{"compound": "Sr₅Bi₃O", "space_group": "Fmmm", "system": "substitutional antimony on the bismuth site (Sb_{Bi}) (9-fold site), substitution level 1/12", "method": "r²SCAN", "ΔE_sub [eV]": -0.38}
{"compound": "NbS₂", "system": "substitutional selenium on the sulfur site (Se_{S}) in a sheet, substitution level 1/24", "method": "GAM", "remark": "doubtful: it includes the strain energy of another functional's geometry", "ΔE_sub [eV]": -0.95}
{"compound": "In3Al2As2Sb3", "space_group": "Cm", "system": "Cd substituting for Al (site 2 of 2), 1 in 6", "method": "PBEsol+D3(BJ)", "remark": "doubtful: it includes the strain energy of another functional's geometry", "ΔE_sub [eV]": 0.23}
{"compound": "Zr₆VSb₂", "space_group": "P31m", "system": "substitutional lead on the antimony site (Pb_{Sb}), substitution level 1/6", "method": "r²SCAN", "ΔE_sub [eV]": 1.25}
{"compound": "Cu₂NiZnTe₄", "space_group": "I4̄2m", "system": "substitutional chromium on the copper site (Cr_{Cu}), substitution level 1/8", "method": "GGA-PBEsol", "ΔE_sub [eV]": 0.75}
{"compound": "Sb₂AsS₂", "space_group": "C2/m", "system": "substitutional iridium on the antimony site (Ir_{Sb}) (5-fold site), substitution level 1/12", "method": "r2SCAN+rVV10+SOC", "ΔE_sub [eV]": 0.67}
{"compound": "Zr₃NbSi₄C₈", "space_group": "Pm", "system": "substitutional phosphorus on the carbon site (P_{C}) (site 1 of 8), substitution level 1/16", "method": "HSE", "remark": "doubtful: it includes the strain energy of another functional's geometry", "ΔE_sub [eV]": 1.15}
{"compound": "A15 Mo3Ge", "space_group": "Pm-3n", "system": "Zn substituting for Mo, 1 in 24", "method": "DFT-LDA", "remark": "doubtful: it includes the strain energy of another functional's geometry", "ΔE_sub [eV]": 1.61}